According to HISS, a-HfO2/a-SiO2 interface with a nearby oxygen vacancy (depth in a-HfO2 = 2.7 Å, relative to interface 1) (remark: one site in one model; includes a wider rearrangement of the stack; a lower structure may be missing; the same calculation in HSE06 missed its lab check) has a transition level above valence band of amorphous HfO2 (+2/+1) of 4.66 eV. At the DFT-HSE06 level, nitrogen on the oxygen site near the interface of a-HfO2 on a-In3GaZn2O8 (at a depth of 0.5 Å in amorphous In3GaZn2O8 from interface 1, with 1 Ga, 1 Hf and 1 Zn nearest neighbors) (remark: one site in one model; a metastable level; the glass itself may hold the carrier; includes a wider rearrangement of the stack; not converged with the cell's size; its depth differs with its charge; this method missed its lab check) shows a transition level above valence band of amorphous HfO2 (+4/+3) of 1.87 eV and a transition level below conduction band of amorphous HfO2 (+4/+3) of 3.69 eV. At the HISS level, a-HfO2/a-Al2O3 interface with a nearby oxygen vacancy (z = 5.0 Å into a-Al2O3 (z = 0 at interface 1), bonding neighbors: 3 Al) (remark: one site in one model; includes a wider rearrangement of the stack; a lower state of another sort isn't counted; not converged with the cell's size; an unsure charge correction; a lower structure may be missing; the same calculation in HSE06 missed its lab check) shows a transition level above valence band of amorphous HfO2 (+2/0) of 4.26 eV.